{"formula": "single gas-phase pair of neutral Ne and Ga atoms", "case": "ΔE = E_pair − ΣE_atom, lowest electronic state identified", "xc": "scalar-relativistic Hartree-Fock", "remark": "not checked against measurements", "interaction energy (2.8 Å apart) [eV]": 0.113}